Calculated properties

1. BaRuGe2 [P21/m, monoclinic]: r²SCAN permittivity at 633 nm (ε1) 3.2, permittivity at 633 nm (ε2) 17
2. Y4CPSe2 [P2/m, monoclinic]: r²SCAN reflectance (450 nm) 27 %, reflectance (550 nm) 31 %, reflectance (633 nm) 29 %, reflectance (650 nm) 28 %
3. Y3TaB7 [Cmcm]: r²SCAN states at Fermi level with spin-orbit coupling 0.30 per eV per atom, cohesive energy with spin-orbit coupling 6.40 eV/atom
4. GdMoO4Br [P-1, triclinic]: r2SCAN shifted to the HSE06 gap onset of direct absorption at 1 per μm 3.92 eV, calculated onset above band gap 1.03 eV, onset of direct absorption at 10 per μm 4.43 eV, direct absorption at 589 nm 0.00 per μm, efficiency of an ideal solar cell 0.5 μm thick by direct absorption 0.5 %
5. Au4InSn5 [Immm, orthorhombic]: r²SCAN permittivity at 633 nm (ε1) -21, permittivity at 633 nm (ε2) 19
6. LaNiAl [C2/m, monoclinic]: r²SCAN (remark: metallic, and in good metals electrons carry most of the heat) electronic thermal conductivity by Wiedemann Franz at 300 K 17 W/(m K), bulk over shear modulus 2.02, longitudinal sound speed 4.36 km/s, transverse sound speed 2.38 km/s, mean sound speed 2.65 km/s, Debye temperature 287 K, minimum lattice thermal conductivity 0.67 W/(m K) [observed: LaNiAl (phase not stated): Debye temperature 228 K (calorimetric, heat capacity)]
7. CsMo3S3 [P63/m, hexagonal]: r²SCAN daylight through a 10 nm film 51 %, width of hyperbolic range 0.48 eV, mean interband ε2 from 800 to 2500 nm 0.10
8. La2SeS2 [Cmc21, orthorhombic]: r2SCAN+rVV10 volume 25.9 Å³/atom
9. Rb3MnNp2Te6 [C2/m]: r2SCAN+rVV10 band centre from the Fermi level (filled shells, Np 5f) -0.90 eV, electrons per atom (filled shells, Te 5s) 1.7, band centre from the Fermi level (filled shells, Te 5s) -10.42 eV, electrons per atom (filled shells, Te 5p) 4.7, band centre from the Fermi level (filled shells, Te 5p) -2.04 eV
10. YNiIn [P-62m, hexagonal]: r²SCAN nearest neighbours (Ni–In) 2.66 Å, nearest neighbours (Y–Ni) 2.93 Å
11. Er2CdGe2 [P4/mbm, tetragonal]: r²SCAN field gradient Vzz (Cd) -3.55 ×10²¹ V/m², field gradient's asymmetry (Cd) 0.00, field gradient Vzz (Ge) -11.4 ×10²¹ V/m², field gradient's asymmetry (Ge) 0.41, quadrupole coupling size (Ge) 54.0 MHz, highest NQR line (Ge) 8.87 MHz
12. Ca4MgNb3N8 [R-3m]: r²SCAN permittivity at 633 nm (ε1) 8.5, permittivity at 633 nm (ε2) 2.8
13. W2CrFe3 [R-3m]: r²SCAN states at the Fermi level per eV per atom of its element (W 5d) 1.32, states at the Fermi level per eV per atom of its element (Cr 3d) 1.31, states at the Fermi level per eV per atom of its element (Fe 3d) 1.06
14. C24H26Cl2CoN4O16 [P-1]: r2SCAN+rVV10 mean spins with what they induce (Co) 3 μB
15. MnRh14Ir [P4/mmm, tetragonal]: r²SCAN states at the Fermi level per eV per atom of its element (Mn 3d) 0.42, states at the Fermi level per eV per atom of its element (Rh 4d) 1.07, states at the Fermi level per eV per atom of its element (Ir 5d) 0.88
16. Cs2SCl4 [I4/mmm, tetragonal]: r2SCAN+rVV10 electrons per atom (filled shells, Cs 5p) 6.0, band centre from the valence band top (filled shells, Cs 5p) -6.91 eV, electrons per atom (filled shells, S 3p) 3.8, electrons per atom (filled shells, Cl 3p) 5.5, band centre from the valence band top (filled shells, Cl 3p) -2.16 eV